[r2SCAN+rVV10] a 5-atom Pd cluster on monolayer 1T-SnS2, lowest flat-lying form (remark: the flat form isn't level): d_min(Pd-Pd) in the cluster = 2.81 Å, minimum distance to surface S atoms = 2.29 Å, Q_Bader of the cluster = 0.71 e, ms of the cluster (Hirshfeld, net) = 0.0 μB, E_adh (vs. isolated cluster at its as-adsorbed geometry, positive if bound) = 10.37 eV
[r2SCAN+rVV10] 5-atom Pd cluster adsorbed on Si(111) whose top Si atoms each carry one CH3, most stable flat-lying geometry (remark: an atom lies within the surface; the lowest form lies wholly beneath the top layer; the flat form isn't level): d_min(Pd-Pd) in the cluster = 2.85 Å, minimum distance to surface Si atoms = 2.27 Å, ms of the cluster (Hirshfeld, net) = 0.0 μB, E_adh (vs. isolated cluster at its as-adsorbed geometry, positive if bound) = 13.50 eV